crystal; system; functional; remark; φ (coverage 8.0 nm⁻²) [eV]; Δq_Bader per adsorbate (mean, negative for electron gain) at 8.0 nm⁻² [e]; φ (coverage 12.9 nm⁻²) [eV]; Δq_Bader per adsorbate (mean, negative for electron gain) at 12.9 nm⁻² [e]; φ (coverage 14.5 nm⁻²) [eV]; Δq_Bader per adsorbate (mean, negative for electron gain) at 14.5 nm⁻² [e]
tungsten adatom layer on the silicon-terminated (112) surface of the tetragonal polymorph of WSi2; 1.24 nm² surface supercell; rev-vdW-DF2; "the surface itself rearranges; at best metastable in rev-vdW-DF2; lies above a mixture of thinner and denser layers in rev-vdW-DF2; may be far too high, as forms that rebuild the surface were set aside"; 4.74; 0.12; 4.57; 0.05; 4.59; 0.04